Computed values

Q: What does DFT-r2SCAN give for a gadolinium dopant on a gallium site in luzonite-type AlGa3As4 (alloy with ordered site occupancies)?
A: The net atomic charge of Gd from Bader analysis, defect charge state 0 is 1.67 e.